SrCaZr2O6 (space group P4/mmm) by rigid-ion Morse (force field) -> wavenumber of the lowest-lying optical phonon at the Brillouin zone centre (negative if imaginary) -176.3 cm^-1
TaS₂, 2D sheet by PBE -> formation energy from the elements -1.06 eV/atom